According to r2SCAN+rVV10, initially bare Cu(100), after adsorbing 7.9 O per nm² (1.01 nm² cell) (remark: from a provisional projection) has a mean O-Cu ICOHP for added O bonded to 4 Cu of -2.16 eV and an average covalent bond order ICOBI between O and Cu for newly added O bonded to 4 Cu of 0.27.